Simulation summary

Calculations on C migration by the interstitial mechanism in rhombohedral LaAlO3 (R-3c) (path: the lowest for long-range travel within one plane, charge +4) with r2SCAN (remark: not checked against measurements) yield a migration barrier of 2.03 eV.

With HSE06 on r2SCAN+rVV10 geometries, we obtain for wurtzite ZnO with Mg on 50% of the cation sites, with the dopants filling adjacent basal planes in turn (stress-free, Zn24Mg24O48 cell) (remark: this method missed its lab check) a calculated band gap (counting any defect levels) of 3.40 eV.

Calculations on the reaction Al(N(CH3)2)* → Al* + N(CH3)2* on Al-terminated θ-CuAl2(001) with RPBE//rev-vdW-DF2 (remark: this method puts whole depositions too far uphill) yield a reaction energy (each species adsorbed separately) of -0.04 eV.

Calculations on Sc_Si in NiSi(111) (Ni/Si-terminated, site depth 0.3 Å) (unit cell with b < a < c) with r2SCAN+rVV10 on rescaled rev-vdW-DF2 geometries (remark: the same calculation in rev-vdW-DF2 missed its lab check on pure metals) yield a substitution energy (Sc taken from solid Sc, Si returned to solid Si) of -1.16 eV and a segregation energy (from the like site 4.9 Å deep, negative if this site is favored) of -1.25 eV.

With LDA, we obtain for polar orthorhombic (Pca21) Hf0.5Zr0.5O2 with Ba on 3.12% of the cation sites and compensating vacancies on 1.56% of the O sites (stress-free, one quasi-random Zr16Hf15BaO63 cell, single domain, axis 1 the long one and 3 along the polarization as counted from fluorite) (remark: not checked against measurements) a piezoelectric constant e33 of -1.65 C/m², a piezoelectric constant e31 of -1.20 C/m², a piezoelectric constant e32 of -1.70 C/m², a piezoelectric constant e15 of -0.17 C/m² and a piezoelectric constant e24 of 0.66 C/m².

Calculations on a C atom (bonded to 3 H and O; one of 3 alike) of intact adsorbed SiPh(OMe)3 on hydroxylated monoclinic HfO2(-111), with 2.3 terminal OH and 2.3 bridging OH per nm² (coverage 0.76 per nm²) with r2SCAN+rVV10 yield a bond length C-H of 1.09 Å, a bond length C-O of 1.44 Å and a height above the adsorbate-free surface's top heavy atom of 1.2 Å.

With rev-vdW-DF2, we obtain for the CH<sub>2</sub>C(OH)CHCO/Ru(0001) adsorption system a shortest bond from adsorbate C to surface Ru of 2.07 Å, a shortest bond from adsorbate O to surface Ru of 2.08 Å, a longest C-C bond length within the adsorbate of 1.46 Å and a longest C-O bond length within the adsorbate of 1.42 Å.

Calculations on an O atom (bonded to 2 In and 1 Zn at 1.89 to 2.10 Å) in a-InGaZnO (In:Ga:Zn = 4:2:3) (undefected host, quenched structure no. 1) with HSE06 on r2SCAN geometries (remark: such values missed their lab check; a learned potential made the glass) yield a quadrupole coupling C_Q of ¹⁷O of 6.34 MHz.